DFT results

compound & space group & case & theory & electronic DOS in a window of about ±0.4 eV centered on the Fermi energy [states/eV per atom] \\
\hline
TaC (tantalum(IV) carbide) & P6$_3$mc & neutral tantalum monovacancy (V$_\text{Ta}$) (site 1 of 3), periodic cell with 36 atoms & GGA-PBE & 0.374 \\
C40 tantalum disilicide & P6$_2$22 & silicon-site gallium (Ga$_\text{Si}$), 5.56% Ga-doped & GGA-PBEsol & 0.293 \\